DFT results

| Crystal | Space group | Theory | Calculated E_gap [eV] |
|---|---|---|---|
| Lu3ScO6 | R3 | TASK | 5.9 |
| Ac2CuGa | Fm-3m | r²SCAN | 0.0 |